Computed values

* α-aluminum(III) oxide, Zr-for-Al substitution complexed with an Y-for-Al substitution, charge -1, spin 1, about C1 symmetry, nucleus: Al with 6 O at 1.73 to 2.05 Å, 3.64 Å from the atom with the most spin: r2SCAN on HSE06 geometries ²⁷Al C_Q -10.7 MHz, ∫(ρ↑ − ρ↓) dV over the atom's Voronoi cell 0.004 electrons
* 2H-aluminium nitride, Al vacancy complexed with a Si-for-Al substitution, charge -1, spin 1/2, about C1 symmetry, nucleus: Al with 4 N at 1.87 to 1.90 Å, 1.87 Å from the atom with the most spin, the higher in isotropic coupling's size of 2 such: HSE06 ²⁷Al C_Q 4.07 MHz, quadrupole asymmetry parameter 0.73, ∫(ρ↑ − ρ↓) dV over the atom's Voronoi cell 0.000 electrons, local s-channel spin population (PAW-sphere projection) -0.003 electrons, atomic p spin population ρ_p (PAW sphere) -0.005 electrons, d contribution to the site's PAW-sphere spin magnetisation 0.004 electrons